DFT results

The band of the umbrella of CH3 bonded to Si (3 modes per cell) at the reacting site before the step O-SiMe3* + ZrCl4 → O-ZrCl3* + SiMe3Cl (earlier: SiMe3(NMe2) binds at O-H and loses NMe2 as HNMe2) on Q³ α-cristobalite SiO2(101) surface (4.9 SiOH nm⁻²) (1.6 nm² cell) was studied in r²SCAN+rVV10 (remark: such values missed their lab check in r2SCAN+rVV10), where its intensity-weighted mean harmonic frequency equals 1272 cm-1 and its harmonic frequency with H replaced by D equals 1013 cm-1.

Within DFT (PBEsol), the band of the twist of NH2 bonded to Mo and N (mixed with the rock of NH2 bonded to Mo and N; one mode per cell) at the reacting site after the step N2H4 → NHNH2* + H* (N2H4 dissociates at a bond to H) on O/Mo(110) (2×1), 0.5 ML in threefold hollow sites (1.1 nm² cell) (remark: such values missed their lab check in r2SCAN+rVV10; the product may have lower forms) is found to have a harmonic frequency of 1197 cm-1.

Within rev-vdW-DF2, the band of the skeletal bend at Mo bonded to Cl and three O (mixed with the torsion of OH bonded to Si; 2 modes per cell) at the reacting site after the step O-H* + MoO2Cl2 → O-MoO2Cl* + HCl on Si(111) slab bearing a single chemisorbed OH on every top-layer atom (1.2 nm² cell) (remark: an idealized termination; the product may have lower forms) is found to have an intensity-weighted mean harmonic frequency of 325 cm-1.

Within rev-vdW-DF2, the band of the antisymmetric N-C stretch of CH3 bonded to N (mixed with the rock of CH3 bonded to N; the lower in wavenumber of 2 such; 2 modes per cell) at the reacting site after the step Ti(NMe2)4 → Ti(NMe2)3* + NMe2* on Ru(0001), with a quarter layer of O in hcp hollows (2×2) (1.0 nm² cell) (remark: such values missed their lab check in r2SCAN+rVV10; the product may have lower forms) is found to have an intensity-weighted mean harmonic frequency of 1009 cm-1.

Within r²SCAN+rVV10, the band of the bend of OH bonded to Ga and In (mixed with the bend of NH bonded to C and Si; the lower in wavenumber of 2 such; one mode per cell) at the reacting site before the step O-H* + O-SiH2(NHtBu)* → (O)2SiH2* + tBuNH2 (earlier: SiH2(NHtBu)2 binds at O-H and loses NHtBu as tBuNH2) on amorphous InGaZnO4 with 6.9 OH per nm² (1.2 nm² cell) (remark: such values missed their lab check in r2SCAN+rVV10; one small patch, and a learned potential made the glass) is found to have a harmonic frequency of 678 cm-1.

The band of the antisymmetric N-H stretch of weakly hydrogen-bonded NH2 bonded to Hf and Si (one mode per cell) at the reacting site before the step N-HfCl2(NH2)* + NH3 → N-HfCl(NH2)2* + HCl (earlier: HfCl4 binds at N-H and loses Cl as HCl, then NH3 replaces the grafted group's Cl with NH2, releasing HCl) on β-Si3N4(0001) with 6.0 NH2 and 6.0 NH per nm² (1.5 nm² cell) was studied in r²SCAN+rVV10 (remark: such values missed their lab check in r2SCAN+rVV10), where its harmonic frequency equals 3582 cm-1 and its harmonic frequency with H replaced by D equals 2641 cm-1.